Crystal; System; Method; Remark; Result
interstitial H beneath the N-terminated (101̄1) surface of ε-TaN; the most weakly bound atom of an adsorbed layer of 9.5 H atoms/nm² (8 per cell), with the others left on the surface, most stable site up to 2.15 Å deep; rev-vdW-DF2; -; "H vibrational frequency (lowest of three modes, frozen lattice) 1173 cm⁻¹; vibrational wavenumber of H in the frozen host (intermediate mode of three) 1213 cm⁻¹; largest of the three hydrogen vibration frequencies in the rigid-lattice approximation 1523 cm⁻¹"
an extra H atom in amorphous Ru70Ta30; in one cell, at the most stable site, with nearby atoms Ru 1.84, Ru 1.85, Ru 2.02, Ta 2.31, Ta 2.48 Å away; r²SCAN; a learned potential made the glass; "H vibrational frequency (frozen host, lowest of three modes) 565 cm⁻¹; frequency of the second-lowest of the three hydrogen vibrational modes with the host held fixed 844 cm⁻¹; highest of the three local vibrational mode (LVM) frequencies of H in the frozen host 1081 cm⁻¹"